Simulation summary

We ran ωB97M-V with measured sublimation enthalpies on the reaction Ru(tmm)(CO)3(g) + 11 H2O(g) → Ru(s) + 7 CO2(g) + 14 H2(g) (tmm: trimethylenemethane) (remark: this method missed its lab check) and found that its ΔH_298K for the reaction is 2.86 eV.

When the gas-phase ligand exchange NiCl2 + Si(CH3)3(N(CH3)2) → Ni(N(CH3)2)Cl + SiCl(CH3)3 is calculated with PW6B95-D3(BJ)//ωB97X-D3(BJ) (remark: not checked against measurements), the H(TS) − H(separated reactants) at 298 K on the triplet (S = 1) surface is 17.9 kJ mol⁻¹.

When F at the O position paired with La at the Zr position in zircon (ZrSiO4) (charge 0, atom: Si with 3 O at 1.59 Å and 1 F at 1.65 Å, 1.7 Å from the defect) is calculated with r2SCAN meta-GGA, the ground-state partial charge on silicon from Bader analysis is 3.19 e and the shift in the QTAIM atomic charge of Si from its value in the defect-free crystal is 0.00 e.

When Bi at the Ga position in β-Ga2O3 (C2/m) (oct. Ga site, uncharged, defect conc. 1E20/cm³) is calculated with PBEsol (partly with r2SCAN force constants) + T-matrix and Boltzmann transport (remark: the same calculation in r2SCAN missed its lab check; the longest shear waves are probably too slow), the mean rate of pure mass-difference scattering of phonons by defects at 1 THz is 0.46 ns⁻¹.

We ran r2SCAN on HSE06 geometries on N on O's site next to N on O's site in monoclinic ZrO2 (P21/c) (charge -1, spin 1/2, on the O site with 4 Zr at a mean 2.21 Å and the O site with 4 Zr at a mean 2.21 Å, about Ci symmetry, nucleus: O with 3 Zr at 2.05 to 2.17 Å, 3.01 Å from the atom with the most spin, mean of 2 alike) (remark: this charge is never the stable one) and found that its ¹⁷O quadrupolar coupling constant CQ is -0.52 MHz and its Voronoi spin population of the atom is 0.013 electrons.

When a free-standing 1.1 nm thick (100) film of CuAl2 (I4/mcm) (11 atomic layers, both faces Al-terminated and cut 1.09 Å above the next Al layer, with 3.5 H atoms/nm² adsorbed in an ordered layer on the top face, 300 K, current along [001], by projection on atomic spheres) is calculated with r2SCAN meta-GGA (remark: partly reconstructed from the ideal cut), the relative contribution of adsorbed hydrogen to the ballistic conductance is 0.4 %, the G_layer/G_total (ballistic, layer 1 from the top, Al) is 6.1 %, the G_layer/G_total (ballistic, layer 2 from the top, Al) is 6.4 %, the G_layer/G_total (ballistic, layer 3 from the top, Cu) is 15.0 %, the G_layer/G_total (ballistic, layer 4 from the top, Al) is 5.3 % and the G_layer/G_total (ballistic, layer 5 from the top, Al) is 6.3 %.

We ran DD-r2SCAN on an O interstitial in ferroelectric orthorhombic HfO2 (total spin moment of 0 μB in the +2 charge state and 1 μB in the +1 charge state, with a metastable structure in the +1 charge state) (remark: one charge is never the lowest (negative U)) and found that its charge-state transition level (+1/+2) referenced to the VBM is 2.31 eV and its charge-state transition level (+1/+2) under the CBM is 4.56 eV.

When an O atom (bonded to 1 Ga and 2 Zn at 1.82 to 1.94 Å) in amorphous In-Ga-Zn oxide (In:Ga:Zn = 5:1:6) (defect-free, quenched sample 5) is calculated with HSE06 on r2SCAN geometries (remark: such values missed their lab check; a learned potential made the glass), the ¹⁷O quadrupole coupling constant (C_Q) is 5.48 MHz.

When the gas-phase ion-pair formation e⁻ + MoCl4(OH) → MoCl4⁺ + OH⁻ + e⁻ is calculated with CCSD(T)//ωB97X-D3(BJ) (remark: not checked against measurements; some of this molecule's thresholds have a large triples correction), the thermochemical reaction threshold ΔE(0 K) is 9.59 eV.

When gaseous Zr(NMe2)3(SMe) (name: tris(dimethylamido)(methanethiolato)zirconium) is calculated with binary-encounter-Bethe (BEB) theory on G0W0 levels//ωB97X-D3(BJ) (remark: not checked against measurements), the total electron-impact ionization cross section at 8 eV is 0.00894 Å², the total electron-impact ionization cross section at 10 eV is 1.53 Å², the total electron-impact ionization cross section at 12 eV is 3.72 Å², the total electron-impact ionization cross section at 15 eV is 7.88 Å², the total electron-impact ionization cross section at 20 eV is 16.6 Å² and the total electron-impact ionization cross section at 30 eV is 28.6 Å².

When the aqueous cleavage of the Si-O bond of Si(SiH3)3-OH (a cluster model of silicon) by water (3 further explicit waters, in pure water, associative path) is calculated with PBE0-D3(BJ)/SMD//B3LYP-D4 (remark: this method missed its lab check), the reactant-complex free energy at 25 °C, referenced to the free reactants is 7.2 kJ mol⁻¹, the Gibbs energy of activation for TS1 measured from the separated reactants (Si-O formation and H transfer, 25 °C) is 95.1 kJ mol⁻¹, the G_rel of the intermediate (adduct, 25 °C, separated reactants as reference) is 88.9 kJ mol⁻¹, the free energy of the second transition state (Si–O bond breaking and 2 hydrogen transfers) with respect to the isolated reactants at 25 °C is 89.3 kJ mol⁻¹ and the ΔG(separated reactants → product complex) at 25 °C is 7.7 kJ mol⁻¹.

We ran r2SCAN meta-GGA on N at the O position in rhombohedral perovskite LaAlO3 (total magnetization (μB): 1 for q = +4, 0 for q = +3) (remark: it has rearranged away from the named sites; one charge would lose its carrier to a band; this method missed its lab check) and found that its charge-state transition level (+3/+4) referenced to the VBM is -0.25 eV and its charge-state transition level (+3/+4) under the CBM is 4.64 eV.

We ran HSE06 hybrid DFT on N substituting for O, with F added, near the a-HfO2/a-In2O3 interface (distance from interface 1 into the amorphous In2O3: 2.3 Å) (remark: one site in one model) and found that its net spin moment, q = +3 is 1 Bohr magnetons and its largest atomic Hirshfeld spin population, on N, charge state +3 is 0.52 Bohr magnetons.

When Al on Ge's site next to Al on Ge's site in rutile GeO2 (P42/mnm) (charge -1, spin 1/2, about Cs symmetry, nucleus: O with 2 Ge at 1.86 to 1.87 Å and 1 Al at 1.87 Å, 2.65 Å from the atom with the most spin, mean of 2 alike) is calculated with PBEsol on HSE06 geometries, the isotropic hyperfine interaction with the oxygen-17 nucleus is -2.24 MHz, the anisotropic ¹⁷O hyperfine coupling constant b (A∥ = a + 2b) is -6.58 MHz, the ¹⁷O quadrupolar coupling constant CQ is 5.82 MHz and the Voronoi spin population of the atom is 0.039 electrons.

We ran rev-vdW-DF2 on the reaction Al(N(CH3)2)F2* → Al(N(CH3)2)F* + F* on Al-terminated NiAl(100) (remark: this method puts whole depositions too far uphill) and found that its ΔEr (each adsorbed species calculated separately) is 0.06 eV.

When a free-standing 2.84 nm thick (10-10) film of Ni2Al3 (P-3m1) (25 atomic layers, both faces Al-terminated, 300 K, current along [1-210]) is calculated with PBEsol on rescaled r2SCAN geometries (remark: not checked against measurements), the ballistic conductance per width G/W at -0.2 eV relative to the Fermi level is 20.5 G₀/nm, the ballistic conductance per width G/W at -0.1 eV relative to the Fermi level is 19.2 G₀/nm, the ballistic conductance per width G/W at +0.1 eV relative to the Fermi level is 20.1 G₀/nm and the ballistic conductance per width G/W at +0.2 eV relative to the Fermi level is 20.7 G₀/nm.

When a free-standing 0.69 nm thick (111) film of Al (Fm-3m) (3 atomic layers, with 7.3 Cl atoms/nm² adsorbed in an ordered layer on the top face, 300 K, current along [1-21]) is calculated with RPBE on rescaled r2SCAN geometries (remark: not checked against measurements; partly reconstructed from the ideal cut; the adsorbed atoms are so close that they probably repel and overlap), the ballistic conductance normalised by that of the bare film for the same transport direction is 1.07.

When Pd at the Ga position in GaAs (total magnetization (μB): 2 for q = +1, 3 for q = 0) is calculated with HISS (remark: the spin is unsure; this method missed its lab check), the charge-state transition level (0/+1) referenced to the VBM is 0.07 eV and the charge-state transition level (0/+1) under the CBM is 1.65 eV.

We ran RPBE on rescaled r2SCAN geometries on He at a vacancy trap on the Mo sublattice of Mo3Si (Pm-3n) (He coordination: 2 Mo + 4 Si) (remark: not checked against measurements) and found that its binding energy Eb between the vacancy and the He interstitial (zero-point vibrations omitted, positive if binding is favourable) is 4.04 eV and its vacancy trap binding energy for the helium interstitial (attraction positive, r2SCAN ZPVE included) is 4.04 eV.

When B at the Ga position paired with Zn at the Ga position in GaN (charge 0, spin 1/2, about C1 symmetry, nucleus: Zn with 4 N at 2.01 to 2.14 Å, part of the defect, 3.83 Å from the atom with the most spin) is calculated with HSE06 hybrid DFT (remark: the isotropic part lacks core polarization), the isotropic part of the zinc-67 hyperfine coupling is -0.34 MHz and the Zn-67 anisotropic HFCC A_dip (A∥ = A_iso + 2A_dip) is 0.08 MHz.

We ran HSE06 hybrid DFT on Ni at the Si position in Si2CN4 (Aea2) (remark: this method missed its lab check on levels) and found that its zero-phonon line energy E_ZPL for capture of an electron by the defect with charge -1 is 3.25 eV, its Franck–Condon shift for electron capture at charge -1 is 0.87 eV, its average phonon energy ⟨ħω⟩ for electron trapping at a defect of charge -1 is 113 meV, its classical ΔEb for nonradiative electron capture at charge -1 is 1.63 eV, its PL peak position for radiative electron capture by the -1 charge state is 2.38 eV and its luminescence band width at 300 K for capture of an electron by the defect with charge -1 is 0.75 eV.

We ran DFT (PBEsol) on the Σ17 (410)[001] symmetric tilt grain boundary in fcc Cu (elongated normal to the grain boundary at 0 K with transverse dimensions constrained, 54-site bicrystal of least width 3.6 Å, boundaries separated by 12 Å, 450 eV plane-wave cutoff, strain based on the clean bicrystal's length, positive values tensile) and found that its normal stress at 14.25% strain is 16.3 GPa.

When a Zn vacancy with added 2 H near the interface of amorphous Al2O3 on ZnO(11-20) (d_int = 2.3 Å (in ZnO, from interface #1)) is calculated with r2SCAN meta-GGA (remark: one site in one model; one charge is only metastable; the same calculation in HSE06 missed its lab check), the +2/0 trap level above the ZnO valence band edge is -0.18 eV and the +1/0 trap level above the ZnO valence band edge is -0.44 eV.

When the etch step (*Ge)3GeCl + H2O(g) → (*Ge)2GeCl(OH) + *GeH (H2O breaking the Ge-Ge back bond) on Ge(111) with every top Ge atom bearing a single H (simulation cell with a 1.25 nm² cross-section parallel to the surface) is calculated with transition-state theory on HSE06-D3(BJ)//r2SCAN+rVV10 (remark: r2SCAN+rVV10 missed its lab check on barriers), the log10 of the rate per empty site in s⁻¹ for gas-phase reactant at 1 Torr crossing the barrier at 25 °C is -32.6, the log10 of the rate per empty site in s⁻¹ for gas-phase reactant at 1 Torr crossing the barrier at 250 °C is -17.7, the log10 of the rate per empty site in s⁻¹ for gas-phase reactant at 1 Torr crossing the barrier at 600 °C is -9.6, the common logarithm of the elementary-step rate constant in s⁻¹ at 25 °C, referenced to the adsorbed state is -26.8 and the common logarithm of the elementary-step rate constant in s⁻¹ at 250 °C, referenced to the adsorbed state is -10.8.

We ran PBE0-D3(BJ) on r2SCAN+rVV10 geometries on the reaction Hf-O + H2 → Hf-H + H-O of one molecule with one Hf-O bond in Hf2Si2O5N2 with an amorphous structure (at the bond giving the lowest saddle point located) (remark: barely checked against measurements; a learned potential made the glass; probably about 0.2 eV too low, to judge by coupled cluster on molecules; the search is unsure in glasses with a metal; the attacked bond doesn't fully break; a higher saddle may lie on the way) and found that its ΔE‡ relative to the molecule's lowest minimum beside the bond is 0.93 eV.

When the aqueous cleavage of the Al-O bond of Al(OH)2(H2O)-OSi(OH)3 (a cluster model of a silicate of Al) by water (helped by NH3) (3 further explicit waters, etchant at 1 mol/L, hydrolysis) is calculated with ωB97M-V/C-PCM//B3LYP-D4 (remark: this method missed its lab check; the change with temperature is unreliable; the metal has fewer neighbors than in many solids, so may react far more easily than its film; the metal may hold too few waters; ωB97M-V's barriers on metals are below measured ones; forms with a further bridge, which can be much lower, were left out), the log10 of the Eyring rate constant per bond (s⁻¹) at 80 °C and 1 M etchant is 2.4.

When an In atom (bonded to 6 O; 3.19 Å from the defect) at an O vacancy holding one H (charge -1; as H on metal; the missing O was bonded to 4 In; nearest metals In at 1.7 Å, In at 2.3 Å, In at 2.4 Å, In at 2.7 Å and In at 3.2 Å) in a-InGaO (In:Ga = 3:1) is calculated with HSE06 on r2SCAN geometries (remark: such values missed their lab check, which had only other elements; a learned potential made the glass; it may ionize in a larger cell; metals trap two of the electrons, and in HSE06 such forms are almost never as stable as charge +1), the ¹¹⁵In NQCC (C_Q) is -238 MHz.

When thermal ALD growth of Rh on the Rh(100) surface by alternating pulses of (η5-C5H5)Rh(C2H4)2 and H2O (doses: 10 Pa for 2 s then 100 Pa for 10 s, with 5 s purges) is calculated with a mean-field microkinetic model on rev-vdW-DF2 (worse than guessing on published processes) (remark: this model missed its lab check; the precursor already loosens a ligand as it lands; the model has no sink for the precursor's carbon, so any that stays limits growth; saturation is unsure, as dense layers rebuild the surface; self-limited growth), the net Rh loading per cycle at T = 300 °C is 1.8 atoms/nm² and the net Rh loading per cycle at T = 400 °C is 2.2 atoms/nm².

When the etch step *OH + *OH → *O + H2O(g) (H2O forming from OH and a neighbouring OH; once the site has reacted with 2 HF) on clean m-WO3(001) (simulation cell with a 1.08 nm² cross-section parallel to the surface) is calculated with transition-state theory on r2SCAN+rVV10 (remark: not checked against measurements; the initial surface may have a lower form; the products lie above the transition state), the log10 of the first-order rate constant k (s⁻¹) for crossing the barrier at 25 °C is -0.2, the log10 of the first-order rate constant k (s⁻¹) for crossing the barrier at 250 °C is 5.5 and the log10 of the first-order rate constant k (s⁻¹) for crossing the barrier at 600 °C is 8.6.

When a surface Ir atom (bonded to 9 Ir, and to C and Co of the adsorbate; 1.1 Å below the adsorbate-free surface's top heavy atom) beside reacted Co(CO)3(NO) (split into C2CoNO3 (on Ir) and CO (on Ir and O)) on Ir(111) slab with a p(2×2) array of O adatoms in threefold fcc positions (¼ monolayer) (surface coverage 0.98 nm⁻²) is calculated with r2SCAN on r2SCAN+rVV10 geometries (remark: other products may be lower), the initial-state Bader charge of Ir (no core hole) is -0.04 e and the final-state Bader charge of Ir, including the core-hole charge is -0.19 e.

We ran DFT (PBEsol) on Zr interface diffusion at the Rh(111) ∥ α-quartz SiO2(0001) CSL interface (O-terminated) (near-coincidence 13:4 cell, rotated through 13.9°, SiO2 layer under -1.5% and -1.5% in-plane strain) (remark: the same calculation in r2SCAN missed its lab check; an idealized interface; metastable, as the host can rebuild around the defect) and found that its ΔE for moving the solute from its most stable bulk Rh site to the segregation site (negative = downhill) is -3.65 eV.

We ran HSE06 on r2SCAN geometries on a Zn atom (bonded to 4 O at 1.98 to 2.01 Å) in amorphous mixed oxide of indium, gallium and zinc in the atomic proportions 1:3:2 (defect-free, melt-quenched sample 8) (remark: such values missed their lab check; a learned potential made the glass) and found that its C_Q(⁶⁷Zn) is -13.3 MHz.